Calculated properties

| Crystal | Space group | System | Method | V/N [A^3/atom] |
|---|---|---|---|---|
| In<sub>2</sub>V<sub>3</sub>Cl<sub>8</sub> | P6<sub>3</sub>mc, hexagonal | - | r²SCAN+rVV10 | 26 |
| MnNi<sub>3</sub>Si<sub>8</sub> | Pm-3m, cubic | - | r2SCAN | 13 |
| Sc<sub>4</sub>Si<sub>3</sub> | I-43d, cubic | - | r2SCAN | 20 |
| Nb<sub>3</sub>Co<sub>2</sub>Au<sub>3</sub> | P2/m, monoclinic | - | r2SCAN | 16 |
| NaPtAsS2 | Pca21 | - | rev-vdW-DF2 | 21 |
| InGa<sub>3</sub>Se<sub>5</sub> | P1, triclinic | - | r²SCAN+rVV10 | 27 |
| KRh<sub>3</sub>O<sub>6</sub> | Cmcm, orthorhombic | - | r2SCAN | 15 |
| Mg<sub>11</sub>PtW<sub>12</sub>O<sub>48</sub> | P2, monoclinic | - | r²SCANh | 11 |
| CaWN2 | P63/mmc | - | r2SCAN | 11 |
| NaGdZn6V16O48 | C2 | - | r2SCAN | 11 |
| KLaZn2Sb2O | P4/nmm | - | r²SCAN+rVV10 | 24 |
| Sc<sub>15</sub>VRu<sub>8</sub>Pt<sub>8</sub> | F-43m, cubic | - | r2SCAN | 17 |
| Ti<sub>3</sub>PbC<sub>2</sub> | P6<sub>3</sub>/mmc, hexagonal | - | r2SCAN | 14 |
| Sc6Nb3C8 | P1 | - | r2SCAN | 13 |
| Li2Ni3Al2 | I4/mmm | - | r2SCAN | 13 |
| Ba<sub>2</sub>Ge<sub>2</sub>BN | P2<sub>1</sub>/m, monoclinic | - | r²SCAN+rVV10 | 25 |
| InSnNb<sub>2</sub>S<sub>4</sub> | P-3m1, trigonal | no spin | r²SCAN+rVV10 | 21 |
| B20 RuGe | P2<sub>1</sub>3, cubic | - | r2SCAN | 14 |
| Sc<sub>6</sub>GeTe<sub>5</sub> | C2/m, monoclinic | - | r2SCAN | 25 |
| CsTh<sub>2</sub>Ga<sub>5</sub> | R-3m, rhombohedral | - | r²SCAN+rVV10 | 27 |
| half-Heusler HfCoSb | - | - | r2SCAN | 18 |
| KHf<sub>8</sub>B<sub>18</sub> | P6/mmm, hexagonal | - | r2SCAN | 10 |
| Pt<sub>3</sub>PbSb<sub>2</sub> | Cmcm, orthorhombic | - | r2SCAN | 21 |
| Ta<sub>35</sub>WN<sub>18</sub> | Cm, monoclinic | - | r2SCAN | 13 |